r²SCAN run on Ge1 Sc1 Se1 (space group P4/nmm, No. 129), spin-orbit: if heavy finished: electrical resistivity due to phonon scattering at 300 K in the direction of highest conductivity (r²SCAN plus any spin-orbit coupling correction) = 16.79 μΩ·cm, maximum-to-minimum directional resistivity ratio from r2SCAN with any spin-orbit coupling correction = 17.07, r2SCAN Ziman electron-phonon resistivity at 77 K, SOC-corrected where applicable = 3.88 μΩ·cm, temperature coefficient of the phonon-limited resistivity at 300 K (r2SCAN, with any spin-orbit correction) = 0.360 % per K, Drude momentum relaxation time of electrons at 300 K in r2SCAN, with any spin-orbit coupling correction included = 6.9 fs, ωp (r2SCAN + SOC correction, if any) = 5.39 eV